- ferroelectric orthorhombic hafnium oxide, Mg–Mg defect pair (Mg_{Hf}–Mg_{Hf}), charge -1, spin 1/2, about C1 symmetry, nucleus: O with 1 O at 1.33 Å, 2 Mg at 2.25 to 2.30 Å and 1 Hf at 2.50 Å, 1.33 Å from the atom with the most spin: HSE06 (remark: this charge is never the stable one; the electron may be partly the host's own) ¹⁷O A-tensor eigenvalue of smallest magnitude 41.6 MHz, ¹⁷O HFC principal value Aii (second largest in magnitude) 44.9 MHz, ¹⁷O HFC principal value Aii (greatest in magnitude) -182 MHz, core spin-polarisation contribution to A_iso(¹⁷O) 60.8 MHz